{"formula": "amorphous InGaZnO4 of low density (5.53 g/cm³)", "case": "O atom (bonded to 2 Ga and 1 Zn; 3.16 Å from the defect) at interstitial H (charge -1; as H on metal; nearest metals Zn at 1.7 Å, In at 1.9 Å, Zn at 3.0 Å, Ga at 3.3 Å and Ga at 3.5 Å)", "xc": "DFT-r2SCAN", "remark": "not checked against measurements; a learned potential made the glass; usually not the lowest form at this charge; without the cell's charged background, about 0.2 eV higher per unit of positive charge; with the core hole its sign may differ", "O 1s XPS binding energy shift (initial-state approximation) referenced to the mean of all O sites in the defect-free film [eV]": -0.43, "initial-state ΔBE(O 1s) vs. the same atom without the defect [eV]": -0.15}
{"formula": "gas-phase ion-pair formation e⁻ + Hf(NMe2)2(OiPr) → Hf(NMe2)(OiPr)⁺ + NMe2⁻ + e⁻", "xc": "r2SCAN-D4//ωB97X-D3(BJ)", "remark": "not checked against measurements", "thermodynamic threshold (T = 0 K) [eV]": 8.97}
{"formula": "Mo(HBr)NBr2 adsorbed on Mo/N-terminated β-Mo2N(001)", "xc": "RPBE//rev-vdW-DF2", "remark": "the same calculation in rev-vdW-DF2 missed its lab check; a bond is so stretched that an adsorbate may be little more than its pieces; some starts fell apart, so it may be short-lived", "formation energy w.r.t. Mo(s) + HBr(g) + NH3(g) + H2(g) [eV]": -1.87}
{"formula": "single Ag adatom on free-standing monolayer h-BN with a six-atom ring vacancy", "case": "landing site, 66 atoms in the sheet supercell", "xc": "r2SCAN+rVV10", "E_HOMO vs. vacuum level on the side with the atom [eV]": -3.72, "E_LUMO vs. vacuum level on the side with the atom [eV]": -3.01}